| Crystal | System | Theory | Remark | ⁷¹Ga QCC (C_Q) [MHz] |
|---|---|---|---|---|
| a-InGaZnO4 (cooling rate 3 K/ps) | Ga atom (bonded to 4 O; 2.79 Å from the defect) at an O vacancy holding two H (charge 0; as two H on metals; the missing O was bonded to 3 In and 1 Zn; nearest metals Zn at 1.9 Å, In at 2.2 Å, In at 2.2 Å, In at 2.3 Å and Ga at 3.1 Å) | HSE06 on r2SCAN geometries | such values missed their lab check; a learned potential made the glass | 15.5 |